Calculated properties

rhombohedral ordered Si₀.₁₂₅Ge₀.₈₇₅ (R3) was studied in LAK (remark: doubtful: it includes the strain energy of another functional's geometry), where its mixing energy relative to Ge and Si in the R3̄ structure equals 16.70 meV atom⁻¹.
rhombohedral ordered Si₀.₈₇₅Ge₀.₁₂₅ (R3) was studied in DFT (LDA), where its mixing energy relative to Ge and Si in the R3̄ structure equals 7.361 meV atom⁻¹.